First-principles data

1. monoclinic K2HSeI (space group P21/m, monoclinic): DFT-PBEsol total (electronic + ionic) dielectric constant 6
2. tetragonal BaWO4 (space group I41/amd, tetragonal): DFT-PBEsol GH 15.33 GPa, Young's modulus (Voigt–Reuss–Hill average) 42.24 GPa, energy relative to the I41/a phase 31.95 meV/atom, VRH Poisson's ratio 0.378, longitudinal sound velocity vl (polycrystalline) 3.728 km/s
3. monoclinic LaLu3N2Se2F2 (space group Cm, monoclinic): DFT-PBEsol direction-averaged optical dielectric constant 6.300, directionally averaged long-wavelength refractive index 2.510
4. HgCd3SeTe3 (space group P3m1): DFT-PBEsol (remark: without LO-TO splitting) highest Γ-point phonon frequency 179 cm-1